DFT results

uncovered (110) face of tungsten, surface W atom (bonded to H and 10 W; level with the adsorbate-free surface's top heavy atom; one of 2 alike) beside reacted SiH4 (split into SiH3 (on W) and H (on W)), surface coverage 0.88 nm⁻²; r2SCAN ΔSCF on r2SCAN+rVV10 geometries (remark: its lab check passed, but had no case like this; other products may be lower); W 4f7/2 core-level binding energy (CLBE, Fermi-level reference, aligned to one measured peak): 31.19 eV; W 4f7/2 binding energy shift relative to the substrate peak: -0.20 eV; initial-state part of BE(W 4f7/2) − BE(substrate W 4f7/2): -0.10 eV; W 4f7/2 final-state shift vs. the substrate line: -0.10 eV